{"formula": "MgAgAs-type ScAuSn", "xc": "r²SCAN with spin-orbit coupling", "split-off energy of the valence edge in r2SCAN [eV]": 0.614, "spin splitting at the valence edge in r2SCAN [meV]": 0.000, "spin splitting at the conduction edge in r2SCAN [meV]": 11, "linear coefficient of the conduction edge's spin splitting in r2SCAN [eV Å]": 0.30, "share of Rashba's pattern in the conduction edge's spins in r2SCAN [%]": 0.00}